Calculated properties

- Ti4RhIr (C2/m): r2SCAN EFG asymmetry parameter η at the Rh site 0.35, V_zz(Ir) -9.65 ×10²¹ V/m², EFG asymmetry parameter η at the Ir site 0.02, magnitude of e²qQ/h at the Ir site 190 MHz, frequency of the uppermost Ir NQR line 95.2 MHz
- β-tin(II) diphosphate (P-1, #2), n-type conduction: HSE06 with spin–orbit coupling Seebeck coefficient S at T = 900 K and doping concentration 1e+21 cm⁻³ -55 μV K⁻¹
- a-ZrAlO (atomic ratio Zr:Al:O = 18.2:18.2:63.6), silver interstitial defect, mean over sites: HSE06 (remark: this method failed its lab check; a learned potential made the glass) E(3+/2+) - E_VBM 0.99 eV, E_CBM - E(3+/2+) 4.28 eV, E(2+/1+) - E_VBM 0.63 eV, E_CBM - E(2+/1+) 4.64 eV, E(1+/0) - E_VBM 4.23 eV, E_CBM - E(1+/0) 1.04 eV
- half-Heusler TiIrSb: HSE06 with spin–orbit coupling S (undoped, 900 K) 81 μV K⁻¹
- Suzuki-phase Na6MnBr8: r²SCAN with spin–orbit coupling orbital magnetic moment of manganese with spins along c 0.012 Bohr magnetons, orbital magnetic moment of manganese with spins along the a axis 0.012 Bohr magnetons
- zirconium diphosphide (ZrP2) (Pnma, #62), n-type conduction: HSE06 with spin–orbit coupling Seebeck coefficient S at T = 600 K and doping concentration 1e+20 cm⁻³ -3 μV K⁻¹
- MgIr6Ga5 (Cmmm): r2SCAN EFG asymmetry parameter η at the Mg site 0.04
- tantalum vanadium antimonide (TaV4Sb4) (I4/m, #87): r²SCAN with spin–orbit coupling V orbital moment for magnetization along [0.16 1 0] -0.041 Bohr magnetons, orbital magnetic moment of vanadium with spins along c -0.036 Bohr magnetons
- Rh-Zr-In compound Rh2ZrIn (Fm-3m, #225): r2SCAN T_C 65 K, magnetic ordering temperature in the mean-field approximation 84 K, Curie–Weiss temperature 84 K, spin-wave bandwidth 366 meV
- V-Cr-Ga compound VCr2Ga (P42/mmc, #131): r2SCAN ρλ product along the least favorable axis 26.5 ×10⁻¹⁶ Ω m²
- Sc-Co-Pd-Zn compound ScCoPdZn (F-43m, #216): r2SCAN Curie–Weiss temperature -68 K
- NaBa3O2 (Cmcm): r²SCAN+rVV10 plasma frequency 1.02 eV, rms electron group velocity at E_F 2.71 ×10⁵ m/s, figure of merit ρ_0λ 137 ×10⁻¹⁶ Ω m², plasma frequency along the direction where it is lowest 0.67 eV, ħω_p (max) 1.42 eV, ρ_0λ along the best axis 75.7 ×10⁻¹⁶ Ω m²
- SrGaSbO (P63mc, #186): r²SCAN with spin–orbit coupling S (undoped, 600 K) 28 μV K⁻¹
- Ba4ZrRu3O12 (R-3m): r2SCAN Curie–Weiss temperature -183 K
- La6PN4 (Cmcm, #63): r2SCAN first-neighbor distance r(La–N) 2.47 Å, first-neighbor distance r(La–P) 2.97 Å
- Ba3Sb2O (Pbam, #55), hydrogen interstitial defect: DD-RSH-CAM E(1+/0) - E_VBM 0.96 eV, E_CBM - E(1+/0) 0.16 eV
- chalcopyrite zinc tin nitride, gadolinium atom occupying a zinc lattice site, in equilibrium with the phases into which the crystal would decompose: r²SCAN with HSE06 band edges (remark: further charges may be stable) formation energy with the Fermi level at midgap 0.44 eV
- yttrium iron carbide (YFeC) (Imma, #74): r²SCAN with spin–orbit coupling MAE per unit volume 1.51 MJ/m³, MAE 0.45 meV per magnetic atom
- RbZn(HSeO3)2Cl (P2/c, #13), at 300 K: r2SCAN heat-capacity-weighted anharmonic phonon linewidth as a percentage of frequency 3.8
- Cs2Tl3OsO6 (C2/m): r2SCAN magnitude of e²qQ/h at the Os site 323 MHz, frequency of the uppermost Os NQR line 177 MHz
- K3IrF6 (P21/c), 193Ir Mössbauer spectrum: r2SCAN quadrupole splitting ΔE_Q of Ir 0.26 mm/s, V_zz(Ir) 1.58 ×10²¹ V/m², EFG asymmetry parameter η at the Ir site 0.63
- lanthanum nickel antimonide (La2NiSb4) (P-4m2, #115): r²SCAN+rVV10 C44 12.9 GPa
- magnesium metasilicate ilmenite, nickel atom occupying a magnesium lattice site, in the growth that favours it most: r²SCAN with HSE06 band edges formation energy with the Fermi level at midgap 0.01 eV
- Ce-Pt compound CePt (Cmcm, #63): r2SCAN V_zz(Pt) 18.2 ×10²¹ V/m², EFG asymmetry parameter η at the Pt site 0.53
- manganese iridium germanide (Mn2IrGe) (P4/mmm, #123): r2SCAN V_zz(Ir) -26.9 ×10²¹ V/m², EFG asymmetry parameter η at the Ir site 0.34
- double perovskite strontium yttrium tantalate, yttrium vacancy: r²SCAN with HSE06 band edges ZPL (e⁻ capture at q = -2) 3.97 eV, reorganization energy for electron capture by the q = -2 defect 1.50 eV, avg. phonon energy (e⁻ capture at q = -2) 48 meV, lower-bound estimate of the Huang–Rhys parameter S for electron trapping in charge state -2 31.5, classical nonradiative multiphonon (NMP) barrier for electron capture in charge state -2 1.01 eV, E_em (radiative e⁻ capture, initial charge -2) 2.46 eV
- Fe2Co2NiIrAl2 (P-4m2), 193Ir Mössbauer spectrum: r2SCAN quadrupole splitting ΔE_Q of Ir -0.54 mm/s, V_zz(Ir) -3.53 ×10²¹ V/m², EFG asymmetry parameter η at the Ir site 0.00
- hafnium zirconium gold germanide (HfZrAu2Ge4) (P4mm, #99): r2SCAN V_zz(Hf) -0.96 ×10²¹ V/m², magnitude of e²qQ/h at the Hf site 78.2 MHz, frequency of the uppermost Hf NQR line 16.8 MHz
- Ag2SnGeTe4 (Fmm2, #42): r²SCAN+rVV10 C55 15.0 GPa
- a-HfSiNO (atomic ratio Hf:Si:N:O = 18.2:18.2:18.2:45.5), selenium atom occupying an oxygen site, mean over sites: HSE06 (remark: this method missed its lab check in oxides; a learned potential made the glass; only 3 of 6 sites gave a value) ε_vert(-1→0) − E_VBM 3.08 eV, E_CBM − ε_vert(-1→0) 1.43 eV
- YZnF6 (Fm-3m): HSE06 size of the largest magnetic moment inside any zinc atomic sphere 0.36 Bohr magnetons, size of the largest magnetic moment inside any fluorine atomic sphere 0.11 Bohr magnetons
- Ca2InAlSe5 (Cmc21): r²SCAN+rVV10 one-dimensional rms displacement of Ca atoms at 0 K 0.059 Å, one-dimensional rms displacement of In atoms at 0 K 0.042 Å, one-dimensional rms displacement of Al atoms at 0 K 0.052 Å, one-dimensional rms displacement of Se atoms at 0 K 0.045 Å